First-principles data

PET-OMAD-S (machine-learned potential) run on Hf2Ge (space group I4/mcm) (remark: without LO-TO splitting) finished: highest zone-center phonon frequency = 227 cm-1